{"formula": "amorphous SiO2 with 4.1 OH per 100 Å² of surface", "case": "MoCl5 adsorbed on a full inhibitor layer of dichlorodimethylsilane (bound by SiMe2Cl2 + H* → SiC2H6Cl* + HCl; 2.8 per nm²), less one molecule per cell,, slab cell with a surface area of 1.45 nm²", "xc": "r2SCAN+rVV10", "remark": "not checked against measurements; one patch of a glass that a learned potential made; the slab has a lower form", "non-dissociative adsorption energy (negative if bound) [eV]": -0.67}